DFT results

Crystal & Theory & Remark & Activation barrier from the separately adsorbed reactants [eV] \\
\hline
*CH$_{3}$NC(CH)O + *O → *CH$_{3}$NC(C)O + *OH on Ru(10$\bar{1}$1) & rev-vdW-DF2 & this method missed its lab check & 1.26 \\
formation of C* and OH* from CH* and O* on the Mo(321) facet & rev-vdW-DF2 & this method missed its lab check & 1.28 \\